When gaseous GeCl2Br (name: bromodichlorogermyl radical) is calculated with binary-encounter-Bethe (BEB) theory on G0W0 levels//ωB97X-D3(BJ) (remark: this method missed its lab check), the peak total electron-impact ionization cross section is 14.3 Å².
We ran binary-encounter-Bethe (BEB) theory on G0W0 levels//ωB97X-D3(BJ) on gaseous LaH(OMe)2 (name: hydridodimethoxolanthanum) (remark: not checked against measurements) and found that its peak total electron-impact ionization cross section is 16.9 Å² and its electron energy at the peak of the ionization cross section is 74 eV.
When gaseous Pd(allyl)(OH) (name: (allyl)(hydroxo)palladium) is calculated with binary-encounter-Bethe (BEB) theory on G0W0 levels//ωB97X-D3(BJ) (remark: not checked against measurements), the peak total electron-impact ionization cross section is 16.8 Å² and the electron energy at the peak of the ionization cross section is 79 eV.
When gaseous SnFBr (name: bromofluorotin) is calculated with binary-encounter-Bethe (BEB) theory on G0W0 levels//ωB97X-D3(BJ) (remark: this method missed its lab check), the peak total electron-impact ionization cross section is 9.26 Å².
We ran binary-encounter-Bethe (BEB) theory on G0W0 levels//ωB97X-D3(BJ) on gaseous In(SiH3)2 (name: bis(silyl)indium) (remark: this method missed its lab check) and found that its peak total electron-impact ionization cross section is 14.8 Å².
When gaseous InF2Br (name: bromodifluoroindium) is calculated with binary-encounter-Bethe (BEB) theory on G0W0 levels//ωB97X-D3(BJ) (remark: this method missed its lab check), the peak total electron-impact ionization cross section is 9.83 Å².
We ran binary-encounter-Bethe (BEB) theory on Hartree-Fock orbitals with an ωB97M-V threshold on gaseous AlMe(SiMe3) (name: methyl(trimethylsilyl)aluminium) (remark: this method missed its lab check) and found that its peak total electron-impact ionization cross section is 19.2 Å².
When gaseous AlH3 (name: aluminium trihydride) is calculated with binary-encounter-Bethe (BEB) theory on G0W0 levels//ωB97X-D3(BJ) (remark: this method missed its lab check), the peak total electron-impact ionization cross section is 4.74 Å².